First-principles data

According to DFT-LDA, Zn2Pt2IrNiTa2 (No. 21) has a calculated band gap of 0.00 eV.
At the GGA-PBEsol level, Sn2PbMgTe4 (No. 10) (under biaxial strain of +3% in the (001) plane) shows a volume of 31.3 Å³ per atom.
At the PET-MAD-S 1.6 (machine-learned potential) level, BiCa2I (No. 166) shows an elastic constant C44 of 15.86 GPa, a Poisson's ratio (Hill average) of 0.249, a longitudinal speed of sound in a polycrystal of 3.053 km/s, a transverse speed of sound in a polycrystal of 1.764 km/s and an elastic Debye temperature of 177.3 K.
According to HSE, InGaAsSb (P-4m2) has a calculated smallest direct gap of 0.215 eV.